| crystal | case | method | remark | result |
|---|---|---|---|---|
| a-HfO<sub>2</sub> with a surface OH coverage of 6.7 per nm² | reaction [C5H9O2]* + HfCl4 → Cl* + [C5H9O2]HfCl3* at a full inhibitor layer of pivalic acid (bound by tBuCOOH + OH* → C5H9O2* + H2O; 3.3 per nm²), less one molecule per cell,, A = 1.19 nm², P = 10 Pa | transition-state theory on r2SCAN+rVV10 | not checked against measurements; from a constrained structure, not a true saddle; one patch of a glass that a learned potential made; the true top may be higher; with estimated vibrations | log10 of the pre-exponential factor for the reaction from the adsorbed state in s⁻¹ at 250 °C 13.1 |
| hydroxylated w-ZnO(0001) with 5.6 bridging OH nm⁻² | reaction [C6H5N]H* + Hf(NMe2)4 → [C6H5N]Hf(NMe2)3* + HNMe2 (Hf(NMe2)4 = tetrakis(dimethylamido)hafnium) at a full inhibitor layer of aniline (bound by aniline + OH* → C6H6N* + H2O; 4.9 per nm²), A = 1.44 nm², P = 10 Pa | transition-state theory on r2SCAN+rVV10 | not checked against measurements; from a constrained structure, not a true saddle; the polar slab has an unscreened field; with estimated vibrations | log10 of the pre-exponential factor for the reaction from the adsorbed state in s⁻¹ at 250 °C 7.7; log10 k<sub>fwd</sub> (k<sub>fwd</sub> in s⁻¹, adsorbed reactant) at 250 °C -63.6 |
| Mo(110) + (2×1)-O(3-fold hollow) at θ = 1/2 | reaction Hf(NMe2)4 → C8H23HfN4* + H* (by C-H scission, on the surface's metal atoms; Hf(NMe2)4 = tetrakis(dimethylamido)hafnium) at a full inhibitor layer of (dimethylamino)trimethylsilane (bound by SiMe3(NMe2) → SiC3H9* + C2H6N*; 1.1 per nm²), A = 1.82 nm², P = 10 Pa | transition-state theory on r2SCAN+rVV10 | not checked against measurements; the inhibitors move aside, over an unknown barrier; with estimated vibrations | log10 of the pre-exponential factor for the reaction from the adsorbed state in s⁻¹ at 250 °C 7.8 |
| bare TiN(100) | reaction Mo(CO)6 → Mo(CO)5* + CO* at a full inhibitor layer of benzotriazole (bound by benzotriazole → C6H4N3* + ½ H2; 5.0 per nm²), 1.78 nm² cell, gas at 10 Pa | transition-state theory on r2SCAN+rVV10 | not checked against measurements; from a constrained structure, not a true saddle; with estimated vibrations | log10 of the pre-exponential factor for the reaction from the adsorbed state in s⁻¹ at 250 °C 10.6; log10 k<sub>fwd</sub> (k<sub>fwd</sub> in s⁻¹, adsorbed reactant) at 250 °C -60.0 |
| clean (110) facet of Cu | reaction [C4H9S]* + MoCl5 → Cl* + [C4H9S]MoCl4 at a full inhibitor layer of butanethiol (bound by BuSH → C4H9S* + ½ H2; 5.6 per nm²), A = 1.08 nm², P = 10 Pa | transition-state theory on r2SCAN+rVV10 | not checked against measurements; a lower path may exist; from a constrained structure, not a true saddle; the adsorbed precursor is ionized, so this holds only at about one per cell; the top may be a constrained point on the way into the layer; with estimated vibrations | log10 of the pre-exponential factor for the reaction from the adsorbed state in s⁻¹ at 400 °C 12.2 |
| clean (0001) facet of Ru | reaction [C5H14NSi]* + HfCpCl3 → Cl* + [C5H14NSi]Hf(C5H5)Cl2* (HfCpCl3 = trichloro(cyclopentadienyl)hafnium) at a full inhibitor layer of (dimethylamino)trimethylsilane (bound by SiMe3(NMe2) → SiC5H14N* + ½ H2; 1.9 per nm²), A = 1.57 nm², P = 10 Pa | transition-state theory on r2SCAN+rVV10 | not checked against measurements; an unconfirmed saddle; with estimated vibrations | log10 of the pre-exponential factor for the reaction from the adsorbed state in s⁻¹ at 250 °C 11.8; log10 k<sub>fwd</sub> (k<sub>fwd</sub> in s⁻¹, adsorbed reactant) at 250 °C 1.8 |
| bare TaN(100) (cubic, distorted) | reaction Hf(NMe2)4 → C8H23HfN4* + H* (by C-H scission, on the surface's metal atoms; Hf(NMe2)4 = tetrakis(dimethylamido)hafnium) at a full inhibitor layer of (dimethylamino)trimethylsilane (bound by SiMe3(NMe2) → SiC5H14N* + ½ H2; 1.9 per nm²), A = 1.54 nm², P = 10 Pa | transition-state theory on r2SCAN+rVV10 | not checked against measurements; its electronic state is in doubt; the ideal slab's distortion is peculiar to this cell; with estimated vibrations | log10 of the pre-exponential factor for the reaction from the adsorbed state in s⁻¹ at 250 °C 6.6 |
| bare W(110) | reaction [C4H9S]* + Mo(C6H6)2 → [C4H9S]Mo(C6H6)* + C6H6 at a full inhibitor layer of butanethiol (bound by BuSH → C4H9S* + ½ H2; 6.1 per nm²), 1.48 nm² cell, gas at 10 Pa | transition-state theory on r2SCAN+rVV10 | not checked against measurements; from a constrained structure, not a true saddle; with estimated vibrations | log10 of the pre-exponential factor for the reaction from the adsorbed state in s⁻¹ at 250 °C 11.9; log10 k<sub>fwd</sub> (k<sub>fwd</sub> in s⁻¹, adsorbed reactant) at 250 °C -73.1 |
| amorphous WO<sub>3</sub>, OH coverage 4.1 nm⁻² (native WOx model) | reaction C6H11* + H2O → C6H12O + H* at a full inhibitor layer of 3-hexyne (bound by hexyne + H* → C6H11*; 2.7 per nm²), A = 1.46 nm², P = 10 Pa | transition-state theory on r2SCAN+rVV10 | this method missed its lab check on layers' densities and losses; an approximate top, which may be no true saddle; one patch of a glass that a learned potential made; with estimated vibrations | log10 of the pre-exponential factor for the reaction from the adsorbed state in s⁻¹ at 250 °C 13.4; log10 k<sub>fwd</sub> (k<sub>fwd</sub> in s⁻¹, adsorbed reactant) at 250 °C -8.3 |
| Cl-passivated Si(100)-2×1 with each dimer atom bonded to one Cl | reaction MoCl5 → MoCl4* + Cl* (opening one of the surface's Si-Si bonds), A = 1.18 nm², P = 10 Pa | transition-state theory on r2SCAN+rVV10 | this method missed its lab check on sticking probabilities; a spin crossing wasn't calculated; an upper limit; with estimated vibrations | log10 of the pre-exponential factor for the reaction from the adsorbed state in s⁻¹ at 250 °C 11.1; log10 k<sub>fwd</sub> (k<sub>fwd</sub> in s⁻¹, adsorbed reactant) at 250 °C -4.7 |
| wurtzite-structure (B4) CoO(0001) with 5.7 bridging OH per nm², standing in for the native oxide of cobalt | reaction Si(nPr)(OMe)3 → Si(nPr)(OMe)2* + OMe* (Si(nPr)(OMe)3 = trimethoxy(propyl)silane), A = 1.40 nm², P = 10 Pa | transition-state theory on r2SCAN+rVV10 | this method missed its lab check on sticking probabilities; a higher saddle may lie on the way; a lower path may exist; includes a rearrangement of the surface; with estimated vibrations | log10 of the pre-exponential factor for the reaction from the adsorbed state in s⁻¹ at 250 °C 13.1; log10 k<sub>fwd</sub> (k<sub>fwd</sub> in s⁻¹, adsorbed reactant) at 250 °C 7.0 |
| a-Al<sub>2</sub>O<sub>3</sub> with a surface OH coverage of 7.2 per nm² | reaction O-[C3H9Si]* + InMe3 → O-InMe2* + [C3H9Si]Me (InMe3 = trimethylindium) at a full inhibitor layer of (dimethylamino)trimethylsilane (bound by SiMe3(NMe2) + H* → SiC3H9* + C2H7N; 2.7 per nm²), A = 1.11 nm², P = 10 Pa | transition-state theory on r2SCAN+rVV10 | not checked against measurements; one patch of a glass that a learned potential made; the slab has a lower form; with estimated vibrations | log10 of the pre-exponential factor for the reaction from the adsorbed state in s⁻¹ at 250 °C 11.3; log10 k<sub>fwd</sub> (k<sub>fwd</sub> in s⁻¹, adsorbed reactant) at 250 °C -5.3 |
| a-TiO<sub>2</sub> with a surface OH coverage of 4.1 per nm² | reaction O-H* + Si(nPr)(OMe)3 → O-Si(nPr)(OMe)2* + MeOH (Si(nPr)(OMe)3 = trimethoxy(propyl)silane), A = 1.46 nm², P = 10 Pa | transition-state theory on r2SCAN+rVV10 | this method missed its lab check on sticking probabilities; one patch of a glass that a learned potential made; the saddle covers only part of the step; the saddle may be that of another motion | log10 of the pre-exponential factor for the reaction from the adsorbed state in s⁻¹ at 250 °C 12.6; log10 k<sub>fwd</sub> (k<sub>fwd</sub> in s⁻¹, adsorbed reactant) at 250 °C 6.2; log10 of the reaction probability per surface collision at 250 °C -1.8 |
| model ruthenium native oxide, disordered RuO<sub>2</sub> on Ru(0001), OH density 3.8 per nm² | reaction O-H* + HfCpCl3 → O-Hf(C5H5)Cl2* + HCl (HfCpCl3 = trichloro(cyclopentadienyl)hafnium), A = 1.57 nm², P = 10 Pa | transition-state theory on r2SCAN+rVV10 | this method missed its lab check on sticking probabilities; a higher saddle may lie on the way; a structure isn't fully relaxed; includes a change of the surface's moments; one patch of a glass that a learned potential made; other bonds change too; with estimated vibrations | log10 of the pre-exponential factor for the reaction from the adsorbed state in s⁻¹ at 250 °C 13.4; log10 k<sub>fwd</sub> (k<sub>fwd</sub> in s⁻¹, adsorbed reactant) at 250 °C -2.1 |
| a-SiO<sub>2</sub> with a surface OH coverage of 4.1 per nm² | reaction [C2F3O2]* + HfCp(NMe2)3 → NMe2* + [C2F3O2]Hf(C5H5)(NMe2)2 (HfCp(NMe2)3 = (cyclopentadienyl)tris(dimethylamido)hafnium) at a full inhibitor layer of CF3COOH (bound by CF3COOH + OH* → C2O2F3* + H2O; 3.4 per nm²), less one molecule per cell,, A = 1.45 nm², P = 10 Pa | transition-state theory on r2SCAN+rVV10 | not checked against measurements; one patch of a glass that a learned potential made; the slab has a lower form; with estimated vibrations | log10 of the pre-exponential factor for the reaction from the adsorbed state in s⁻¹ at 250 °C 11.6; log10 k<sub>fwd</sub> (k<sub>fwd</sub> in s⁻¹, adsorbed reactant) at 250 °C -3.0 |
| clean (001) surface of C54-TiSi<sub>2</sub> | reaction Ru(PhEt)(Et-chd) → Ru(PhEt)* + Et-chd* (with further changes of bonds; Ru(PhEt)(Et-chd) = (1-ethyl-1,4-cyclohexadiene)(ethylbenzene)ruthenium), A = 1.57 nm², P = 10 Pa | transition-state theory on r2SCAN+rVV10 | this method missed its lab check on sticking probabilities; a higher saddle may lie on the way; crowded by its periodic images; other bonds change too; the adsorbed molecule has a nearly broken bond; the saddle may be that of another motion; the slab has a lower form | log10 of the pre-exponential factor for the reaction from the adsorbed state in s⁻¹ at 250 °C 10.2; log10 k<sub>fwd</sub> (k<sub>fwd</sub> in s⁻¹, adsorbed reactant) at 250 °C 7.6 |
| amorphous Si3N4 with 4.3 NH2 and 4.3 NH per nm² | reaction N-H* + MoCp2H2 → N-MoH2(C5H5)* + CpH (MoCp2H2 = bis(cyclopentadienyl)dihydridomolybdenum) at a full inhibitor layer of acetic acid (bound by AcOH + NH2* → C2H3O2* + NH3; 4.3 per nm²), 1.16 nm² cell, gas at 10 Pa | transition-state theory on r2SCAN+rVV10 | not checked against measurements; from a constrained structure, not a true saddle; its edge-sharing tetrahedra may be unusually reactive; one patch of a glass that a learned potential made; the slab has a lower form; with estimated vibrations | log10 of the pre-exponential factor for the reaction from the adsorbed state in s⁻¹ at 250 °C 11.5; log10 k<sub>fwd</sub> (k<sub>fwd</sub> in s⁻¹, adsorbed reactant) at 250 °C -19.9 |
| clean (111) facet of Pt | reaction Ru(EtCp)(dmpd) → Ru(EtCp)* + dmpd* (Ru(EtCp)(dmpd) = (2,4-dimethylpentadienyl)(ethylcyclopentadienyl)ruthenium), A = 1.07 nm², P = 10 Pa | transition-state theory on r2SCAN+rVV10 | this method missed its lab check on sticking probabilities; a higher saddle may lie on the way; crowded by its periodic images; its electronic state is in doubt; the adsorbed molecule has a nearly broken bond; the saddle may be that of another motion; with estimated vibrations | log10 of the pre-exponential factor for the reaction from the adsorbed state in s⁻¹ at 250 °C 13.7; log10 k<sub>fwd</sub> (k<sub>fwd</sub> in s⁻¹, adsorbed reactant) at 250 °C -0.9 |